DFT results

compound, space group, system, method, remark, result
h-BN, P63/mmc, P on N's site, r2SCAN+rVV10, -, "unpaired-spin count for q = +1 1; unpaired-spin count for q = 0 0.0; unpaired-spin count for q = -1 1; unpaired-spin count for q = -2 0.0; local magnetic moment on the P atom in charge state -1, within its PAW sphere -0.02 μ_B"
tetragonal O2Zr, -, rhodium replacing zirconium, DFT-r2SCAN, the spin is unsure, "unpaired-spin count for q = -3 0.0; unpaired-spin count for q = -5 0.0; local magnetic moment on the Rh atom in charge state +4, within its PAW sphere 1.52 μ_B; local magnetic moment on the Rh atom in charge state +3, within its PAW sphere 1.20 μ_B; local magnetic moment on the Rh atom in charge state +2, within its PAW sphere 0.72 μ_B; local magnetic moment on the Rh atom in charge state +1, within its PAW sphere 1.21 μ_B"
monoclinic HfO2, -, bismuth replacing hafnium, DFT-r2SCAN, -, "unpaired-spin count for q = +1 0.0; unpaired-spin count for q = 0 1; unpaired-spin count for q = -1 0.0; local magnetic moment on the Bi atom in charge state 0, within its PAW sphere 0.17 μ_B"
tetragonal perovskite O3PbTi, -, tantalum replacing lead, DFT-r2SCAN, the spin is unsure, unpaired-spin count for q = +3 0.0; unpaired-spin count for q = +2 1